PBE gives Pt(111) at −2% strain a d-band center of -2.34 eV, a minimum site-exchange energy with the second layer of 0.00 eV, a deviation of OH above the scaling line of 0.33 eV and an oxygen reduction overpotential of 0.650 V.